Calculated properties

rev-vdW-DF2 run on (100) face of bare copper, ordered monolayer of the sulfonic acid C18H38O3S (R-SO3H → RSO3* + ½ H2, R = octadecyl), 5.26 molecules per square nanometre, with 2 in the computational cell (remark: this kind of calculation missed its lab check) finished: monolayer thickness (from the uncoated surface's top atom to the molecules', not counting H) = 23.3 Å
rev-vdW-DF2 run on bare (101)-oriented anatase TiO2 substrate, ordered monolayer of the amine C18H39N (R-NH2 → RNH2*, R = octadecyl), 3.45 molecules per square nanometre, with 2 in the computational cell (remark: this kind of calculation missed its lab check) finished: monolayer thickness (from the uncoated surface's top atom to the molecules', not counting H) = 15.4 Å